First-principles data

| formula | space group | system | theory | remark | result |
|---|---|---|---|---|---|
| hexagonal PtSn | - | Na substituting for Sn, 1/16 substitution | HSE06 | - | D(E) averaged from about 0.4 eV below to about 0.4 eV above EF 0.292 states/eV per atom |
| Co4PtAl5 intermetallic | No. 123 | neutral Co vacancy (site 2 of 2), 40-site supercell, all Δμ = 0 relative to the elemental phases | SOGGA | doubtful: it includes the strain energy of another functional's geometry | formation enthalpy 1.54 eV |